{"compound": "PdPt4", "space_group": "C2/m, no. 12", "system": "under uniaxial strain of +1% in the [010] direction", "method": "EAM (force field)", "volume [Å³ per atom]": 15.0}
{"compound": "Ga4PAsBiSb", "space_group": "Pm, no. 6", "method": "DFT (PBEsol)", "volume [Å³ per atom]": 25.6}